Simulation summary

Compound; Symmetry; Method; Result
Rb2AgAsCl6; Fm-3m; r2SCAN+rVV10; conduction-band effective mass 0.36 mₑ
CaY2F8; Fmm2, orthorhombic; DFT-r2SCAN; "EFG Vzz (Ca) 1.37 ×10²¹ V/m²; EFG asymmetry (Ca) 0.59; abs(CQ) for Ca 1.35 MHz; highest Ca NQR frequency 0.279 MHz; EFG Vzz (Y) -1.17 ×10²¹ V/m²; EFG asymmetry (Y) 0.79"
Cs2Pu3O8(TeO3)2; P-1; DFT-HSE06; computed minimum direct energy gap 2.83 eV
Mg2As2O7·2H2O; P2_1/c, monoclinic; DFT-r2SCAN; "elastic stiffness constant C44 39.7 GPa; elastic stiffness constant C55 31.7 GPa; elastic stiffness constant C66 33.4 GPa; elastic stiffness constant C15 -5.9 GPa; elastic stiffness constant C25 -4.3 GPa; elastic stiffness constant C35 -1.4 GPa"
BaCaAu2Al2; P-3m1, trigonal; DFT-r2SCAN; "CIE 1976 lightness 87; CIE a* -2; b* coordinate in CIELAB colour space 5; C*ab 6"
InTe2; Cmcm; r2SCAN+rVV10; "Bader volume averaged over In sites 20.5 Å³; Bader volume averaged over Te sites 35.9 Å³"
RbTlCeF6; P4_2nm, tetragonal; DFT-r2SCAN; computed lowest direct bandgap including spin-orbit interaction 2.16 eV
SrCaNI; R3m, rhombohedral; DFT-HSE06; "computed minimum direct energy gap 3.15 eV; computed SOC-corrected band gap 3.08 eV; computed lowest direct bandgap including spin-orbit interaction 3.14 eV"